Simulation summary

| Formula | Case | Functional | Remark | Stable charge state across the 4H-SiC band gap [e] |
|---|---|---|---|---|
| Si-site C near the boundary between SiO₂ and polar-face 4H-SiC | depth 2.1 Å in a-SiO₂ from interface 1 with the Si face (0001) of 4H-SiC, site with 4 O neighbours | TASK | one site in one model; shallow levels aren't counted; includes a wider rearrangement of the stack | 0.00 |